- In2Ag4YCe (space group P4/mmm): MACE-MPA-0 (machine-learned potential) formation energy -0.33 eV atom⁻¹
- Mg5Pb2S4Se3 (space group R3m), on the lattice of Hg2Mg5S4Se3: PBEsol hole effective mass mh* harmonically averaged over directions 1.390 m_0
- SnGe2SiO8 (space group Cmmm): LDA hole effective mass mh* harmonically averaged over directions 1.379 m_0
- Cu4Ti3 (space group I4/mmm), +1.5% uniaxial strain along [110]: r2SCAN net magnetic moment μ 0.07 μ_B/atom
- InYS2 (space group R-3m): r2SCAN bulk modulus B0 47 GPa
- monoclinic CoGe: MS-PBEl mean density of states in a window of roughly ±0.2 eV centred on EF 0.474 states/eV per atom
- MoNbO5 (space group Pmma): PET-MAD-S 1.6 (machine-learned potential) (remark: without LO-TO splitting) highest optical phonon frequency at Γ 767 1/cm
- Co6NiRu (space group Pmm2): PBEsol average volume per atom 10.7 Å^3/atom
- C6H12Cl2HgN4S3 (space group P-1): BEEF-vdW calculated minimum direct band gap 2.291 eV
- Sn2Pd6Sc (space group P-62m): PBEsol elastic constant C33 166.0 GPa, elastic constant C44 43.02 GPa, Hill-averaged Poisson ratio 0.362, polycrystalline P-wave velocity 4.514 km/s, transverse elastic wave velocity in the polycrystal 2.101 km/s, θD from the mean sound velocity 277.3 K
- Co2KS2 (space group I4/mmm): PBEsol (remark: doubtful: it relaxed to a cell whose proportions differ from the given one's by over 8%) average volume per atom 16.7 Å^3/atom
- GaRuH6 (space group R-3): LDA mean density of states in a window of roughly ±0.2 eV centred on EF 0.623 states/eV per atom, degree of spin polarisation around EF -86.26 %, largest single-site spin moment (m_max) 0.732 μB